Simulation summary

Calculations on amorphous Al2O3 with 7.2 F per nm², with adsorbed XeF2 (non-dissociative adsorption, θ = 0.90 nm⁻²) with rev-vdW-DF2//r2SCAN+rVV10 (remark: not checked against measurements; one small patch, and a learned potential made the glass; the surface is metastable, as it has a lower form; at best metastable, as a reacted form is lower in r2SCAN+rVV10) yield a ΔE_ads (negative means binding) of -1.21 eV.